First-principles data

Mo2Pt (space group C2/m) was studied in r2SCAN meta-GGA, where its Mo-4d N(EF) per eV per Mo atom equals 0.70 and its Pt-5d N(EF) per eV per Pt atom equals 0.24.
Within r2SCAN meta-GGA, Ni2ScSn (space group P6_3/mmc) is found to have a (ρλ)_max (worst transport axis) of 21.9 ×10⁻¹⁶ Ω m².
GaIn10Mg4 (space group I4/m) was studied in r2SCAN meta-GGA, where its imaginary part of the interband dielectric function at 3 eV equals 7.8 and its imaginary part of the interband dielectric function at 5 eV equals 2.0.
Y6InGe2Te3 (space group C2/m) was studied in r²SCAN+rVV10, where its C_abs/V of a small sphere in water (400–700 nm) equals 15 μm²/μm³ and its C_abs/V of a small sphere in water (700–1350 nm) equals 8.3 μm²/μm³.
As3GeZn2 (space group Cc) was studied in r2SCAN meta-GGA, where its Zn 3d orbital occupancy per atom equals 10, its DOS-weighted average of E − EF over occupied Zn 3d states equals -6.75 eV, its Ge 4s orbital occupancy per atom equals 1.3, its DOS-weighted average of E − EF over occupied Ge 4s states equals -9.17 eV, its Ge 4p orbital occupancy per atom equals 2.4 and its As 4s orbital occupancy per atom equals 1.7.
O3Rb2Ti (space group Cmcm) was studied in r2SCAN meta-GGA, where its average QTAIM charge of Rb equals 0.84 e, its average QTAIM charge of Ti equals 2.21 e and its average QTAIM charge of O equals -1.30 e.
CaMnRhSi2 (space group I-4m2) was studied in r2SCAN meta-GGA, where its interband ε2 averaged over 800–2500 nm equals 25.
CuP2Zr6 (space group P-62m) was studied in r2SCAN meta-GGA, where its imaginary part of the interband dielectric function at 0.5 eV equals 49, its imaginary part of the interband dielectric function at 0.75 eV equals 26, its imaginary part of the interband dielectric function at 1 eV equals 30, its imaginary part of the interband dielectric function at 1.25 eV equals 33, its imaginary part of the interband dielectric function at 1.5 eV equals 26 and its imaginary part of the interband dielectric function at 2 eV equals 23.
Within r2SCAN meta-GGA, Al2NOY6 (space group Fm-3m) is found to have a ⟨V_Bader⟩(Y) of 17.7 Å^3, a ⟨V_Bader⟩(Al) of 39.6 Å^3, a ⟨V_Bader⟩(O) of 13.0 Å^3 and a ⟨V_Bader⟩(N) of 15.0 Å^3.
Within r2SCAN meta-GGA, Mg3Si2 (space group C2/c) is found to have a ⟨V_Bader⟩(Mg) of 6.9 Å^3 and a ⟨V_Bader⟩(Si) of 37.4 Å^3.
ScZrAs (space group P4/nmm) was studied in r2SCAN meta-GGA, where its R at λ = 450 nm equals 44 %, its R at λ = 550 nm equals 38 %, its R at λ = 633 nm equals 42 % and its R at λ = 650 nm equals 44 %.
F6InRh (space group R-3) was studied in HSE06 hybrid DFT, where its calculated bandgap equals 4.00 eV.
FeNi3O24P6Sn2 (space group R3) was studied in HSE06 hybrid DFT, where its largest sphere-integrated Fe moment magnitude equals 3.98 μB and its largest sphere-integrated Ni moment magnitude equals 1.83 μB.
Au4BiInSb2 (space group I4/mmm) was studied in r2SCAN meta-GGA, where its ⟨V_Bader⟩(Au) equals 24.9 Å^3, its ⟨V_Bader⟩(In) equals 19.2 Å^3, its ⟨V_Bader⟩(Bi) equals 24.0 Å^3 and its ⟨V_Bader⟩(Sb) equals 23.2 Å^3.
Within r2SCAN meta-GGA, CoMnY (space group Imma) is found to have an Y 4d orbital occupancy per atom of 2.4, a DOS-weighted average of E − EF over occupied Y 4d states of -1.86 eV, a Mn 3d orbital occupancy per atom of 5.7, a DOS-weighted average of E − EF over occupied Mn 3d states of -2.24 eV, a Co 3d orbital occupancy per atom of 7.8 and a DOS-weighted average of E − EF over occupied Co 3d states of -1.95 eV.
Within r²SCAN + SOC, Na2Se3Ti (space group P2_1/m) is found to have a spin splitting of the valence band of 0.00 meV, a coefficient α of the SOC-induced valence-band spin splitting of 0.00 eV Å, a CB spin splitting of 0.00 meV and a spin-splitting parameter α of the conduction band of 0.00 eV Å.